{"compound": "AlN (space group P6_3mc) doped with 6.7×10²⁰ cm⁻³ of Se replacing 1.39% of the N atoms", "system": "periodic array of neutral dopants, at the undoped r2SCAN lattice, site symmetry m, no spin-orbit coupling", "method": "LAK on r2SCAN geometries", "remark": "not checked against measurements", "doping-induced conduction band edge shift ΔE_c for the lowest split level (majority spin) [eV]": -1.437, "spectral weight of the lowest majority-spin level of the split conduction band minimum [%]": 9, "change in energy on doping of the second-lowest component of the split majority-spin conduction band edge [eV]": 0.079, "spectral weight of the second-lowest level into which the conduction band edge splits, majority spin [%]": 86}
{"compound": "2H-MoS2 (P63/mmc) with 6.25% of the S atoms replaced by Sb (2.3×10²¹ cm⁻³)", "system": "bulk layered crystal, periodic array of neutral dopants, at the undoped r2SCAN+rVV10 lattice, no spin-orbit coupling", "method": "TASK on r2SCAN+rVV10 geometries", "remark": "not checked against measurements; its carriers are neither clearly free nor bound", "doping-induced shift ΔE of the lowest sublevel of the split CB edge for minority-spin electrons [eV]": -0.021, "minority-spin spectral weight of the lowest CBM sublevel [%]": 54, "doping-induced shift of the second-lowest level of the split conduction band edge (minority spin) [eV]": 0.026, "spectral weight of the next-to-lowest minority-spin level formed by the splitting of the bottom of the conduction band [%]": 18, "change on doping of the energy of the third-lowest level split off the conduction band edge, minority-spin channel [eV]": 0.091, "spectral weight of the third-lowest level into which the conduction band edge splits, minority spin [%]": 15}